DFT-r2SCAN run on BaNdInO4 in P2_1/c finished: elongation of the equilibrium shape = 1.005, flatness of the equilibrium shape = 1.04, share of the equilibrium shape on its main form of face = 27 %, mean surface energy of the equilibrium shape = 1.04 J/m², formation energy of a 5 nm particle = -2.666 eV per atom, sphericity of the equilibrium shape = 0.93
r²SCAN+rVV10 run on Cu5Ge in R32 finished: elongation of the equilibrium shape = 1.08, flatness of the equilibrium shape = 1, share of the equilibrium shape on its main form of face = 38 %, mean surface energy of the equilibrium shape = 1.553 J/m², formation energy of a 5 nm particle = 0.146 eV per atom, sphericity of the equilibrium shape = 0.94